Simulation summary

Formula	Symmetry	System	Method	Surface energy per unit area [J/m2]
WMo₂Ge₄Si₂(001) surface	C2/m	6.2 Å thin film	PBEsol	1.71